Computed values

Formula & System & Theory & Remark & Result \\
\hline
reaction Ru(CH2CHCH2)2(cod)* → Ru(CH2CHCH2)(CH2CHCH)(cod)* + H* on Ru(0001) precovered with 1.9 CH2CHCH2 per nm² & 1.59 nm² cell, cod: 1,5-cyclooctadiene & rev-vdW-DF2 & this method missed its lab check on clean surfaces' barriers & forward barrier E$_{a}$,fwd, referenced to the adsorbed reactant 0.19 eV; transition-state energy relative to that on the clean surface, both referenced to the gas phase 0.17 eV \\
dissociation of adsorbed SiHCl$_{3}$ into SiHCl$_{2}$* and Cl* on Si-terminated CoSi$_{2}$(111) bearing 6.3 CH$_{2}$CHCH$_{2}$ per nm² & periodic surface cell of 1.12 square nanometres & RPBE//rev-vdW-DF2 & the surface itself rearranges; the search may have missed a lower arrangement of the layer; the barrier may be too low, as DFT didn't follow the whole path; the reactant is unbound in this method, so this means little & forward barrier E$_{a}$,fwd, referenced to the adsorbed reactant 4.50 eV \\